DFT results

compound  space group  system  theory  remark  result
MnSeO3  P21/c  (001) surface, ending in MnO over O, from the bulk band edges  r²SCAN+U  -  ionization energy 5.92 eV
Zn$_{2}$TeSe  No. 8  self-localized electron  r²SCAN+rVV10  no self-trapped carrier was found  trapping energy 0.00 eV